MeOH adsorbed on amorphous SiO2 with 4.1 Si-CH3 per nm² (coverage 0.69 per nm², intact) was studied in ωB97M-V//r2SCAN+rVV10 (remark: not checked against measurements; one small patch, and a learned potential made the glass), where its adsorption energy (negative if bound) equals -0.44 eV.
Within ωB97M-V//r2SCAN+rVV10, NH$_3$ adsorbed on the bare a-HfO$_2$ surface (a = amorphous) (not dissociated, surface concentration 0.84E14 cm-2) (remark: not checked against measurements; one small patch, and a learned potential made the glass) is found to have an adsorption energy (negative if bound) of -1.89 eV.
Within RPA+rSE@PBEsol//r2SCAN+rVV10, AlCl3 adsorbed on fluorinated β-Ga2O3(010), with 2.9 terminal F and 8.7 bridging F per nm² (coverage 0.73 per nm², intact) (remark: not checked against measurements; counts from the monomer, though the vapour can be largely dimers; the surface is metastable, as it has a lower form) is found to have an adsorption energy (negative if bound) of -2.36 eV.
AlH$_2$(C5H7O2) at the Al/Rh-terminated RhAl (110) surface (acac: acetylacetonate) was studied in RPBE//rev-vdW-DF2 (remark: the same calculation in rev-vdW-DF2 missed its lab check), where its adsorption energy (negative if bound) equals -2.30 eV and its formation energy (against Al(s), CH4(g), H2O(g) and H2(g)) equals 2.88 eV.
N2O adsorbed on Ir(111) precovered with 2.9 CH2CHCH2 per nm² (1.03 nm² cell) was studied in rev-vdW-DF2 (remark: this method missed its lab check on clean surfaces), where its adsorption energy (negative if bound) equals -0.90 eV and its change in adsorption energy from the clean surface (positive if weaker) equals -0.34 eV.
AlH3(NEtMe2) adsorbed on hydroxylated α-Al2O3(0001), with 15.3 bridging OH per nm² (coverage 0.73 per nm², intact) was studied in ωB97M-V//r2SCAN+rVV10 (remark: not checked against measurements), where its adsorption energy (negative if bound) equals -1.19 eV.
EtOH adsorbed on hydroxylated wurtzite ZnO(10-10), with 3.0 terminal OH, 3.0 bridging OH and 3.0 H2O per nm² (coverage 0.75 per nm², intact) was studied in ωB97M-V//r2SCAN+rVV10 (remark: not checked against measurements), where its adsorption energy (negative if bound) equals -0.74 eV.
Within RPBE//rev-vdW-DF2, CH$_3$NHCH$_2$CH$_2$N(CH$_3$)CH$_3$ adsorbed on the Ni/Si termination of NiSi(111) (remark: the same calculation in rev-vdW-DF2 missed its lab check) is found to have an adsorption energy (negative if bound) of -0.14 eV and a formation energy (against CH4(g), NH3(g) and H2(g)) of 5.93 eV.
Si$_2$H$_6$ on Cl/Mo(110) at an Cl precoverage of 8.9 atoms/nm² (slab area 1.12 × 10⁻¹⁴ cm² per cell) was studied in optB88-vdW//rev-vdW-DF2 (remark: the same calculation in rev-vdW-DF2 missed its lab check on clean surfaces; an adsorbed state may be short-lived), where its adsorption energy (negative if bound) equals -0.41 eV.
Within r2SCAN+rVV10//rev-vdW-DF2, SiH$_3$OC(CH$_3$)(CHC(CH$_3$)(O)) adsorbed on the Si termination of PtSi(011) (unit cell with b < a < c) (remark: the same calculation in rev-vdW-DF2 missed its lab check; a lower, chelated state may have been missed) is found to have an adsorption energy (negative if bound) of -2.94 eV and a formation energy (against CH4(g), H2O(g), SiH4(g) and H2(g)) of 2.89 eV.
Within r2SCAN+rVV10, acetone adsorbed on bare C54-TiSi2(001) (coverage 0.64 per nm², intact) (remark: not checked against measurements; the thin slab distorts; the surface is metastable, as it has a lower form) is found to have an adsorption energy (negative if bound) of -2.20 eV.
Within r2SCAN+rVV10, CF$_2$ on 4H-SiC(0001) terminated by one H atom per surface Si atom (not dissociated, surface concentration 1.02E14 cm-2) (remark: not checked against measurements; at best metastable, as a reacted form is lower in r2SCAN+rVV10) is found to have an adsorption energy (negative if bound) of -0.12 eV.
Within HSE06-D3//r2SCAN+rVV10, MoCl$_5$ on the unpassivated (111) face of bixbyite-phase Y$_2$O$_3$ (not dissociated, surface concentration 0.52E14 cm-2) (remark: not checked against measurements; at best metastable, as a reacted form is lower in r2SCAN+rVV10) is found to have an adsorption energy (negative if bound) of -4.52 eV.
PF$_3$ on N/Ru(0001) at an N precoverage of 3.8 atoms/nm² (slab area 1.59 × 10⁻¹⁴ cm² per cell) was studied in optB88-vdW//rev-vdW-DF2 (remark: the same calculation in rev-vdW-DF2 missed its lab check on clean surfaces), where its adsorption energy (negative if bound) equals -1.63 eV.
Within ωB97M-V//r2SCAN+rVV10, MoF$_6$ on the hydroxylated (001) facet of anatase-phase TiO$_2$ carrying 4.7 terminal OH groups per nm² (not dissociated, surface concentration 0.78E14 cm-2) (remark: not checked against measurements; the real surface's reconstruction is left out; at best metastable, as a reacted form is lower in r2SCAN+rVV10) is found to have an adsorption energy (negative if bound) of -1.29 eV.
ZnEt2 adsorbed on bare hexagonal La2O3(0001) (not dissociated, surface concentration 0.83E14 cm-2) was studied in HSE06-D3//r2SCAN+rVV10 (remark: not checked against measurements), where its adsorption energy (negative if bound) equals -1.35 eV.